First-principles data

orthorhombic InCoV4CaSi (No. 51) by r²SCAN => cell volume per atom 17.1 Å^3/atom
tetragonal MoNbAlO7 (No. 76) by r²SCAN+rVV10 => cell volume per atom 11.4 Å^3/atom
Zr2Mo3Si4 (Pnma) by r²SCAN => cell volume per atom 15.6 Å^3/atom
orthorhombic Ga5Ge2 (No. 64) by r²SCAN => cell volume per atom 20.3 Å^3/atom
monoclinic ZnY2GeO6 (No. 9) by r²SCAN => cell volume per atom 12.3 Å^3/atom
monoclinic TiCu2O5 (No. 5) by r²SCAN => cell volume per atom 10.8 Å^3/atom
trigonal Nb2LiNaO4 (No. 164) by r²SCAN => cell volume per atom 10.2 Å^3/atom
trigonal PtY2Se5 (No. 164) by r²SCAN+rVV10 => cell volume per atom 27.6 Å^3/atom
orthorhombic BeCo5Mn2 (No. 38) by r²SCAN => cell volume per atom 11.0 Å^3/atom
Bi2FeCrO6 (R3) by r²SCAN+U => cell volume per atom 12.3 Å^3/atom
ZrTiVO6 (Pmn21) by r²SCAN+U => cell volume per atom 10.5 Å^3/atom
monoclinic Zr4Y2O11 (No. 12) by r²SCAN => cell volume per atom 12.2 Å^3/atom
monoclinic Tl5Au2Tc (No. 12) by r²SCAN => cell volume per atom 25.1 Å^3/atom
monoclinic Ni2CoV3Si3 (No. 14) by r²SCAN => cell volume per atom 12.1 Å^3/atom
monoclinic Cu2YO4 (No. 15) by HSE => cell volume per atom 10.8 Å^3/atom
La2FeTe4 (P-1) by r²SCAN+rVV10 => cell volume per atom 30.3 Å^3/atom